Calculated properties

* orthorhombic Ti$_{2}$GeO$_{6}$ [C222]: revPBE formation energy from the elements -2.46 eV per atom
* rhombohedral TaVMoC$_{2}$ [R3m]: r2SCAN formation energy from the elements -0.47 eV per atom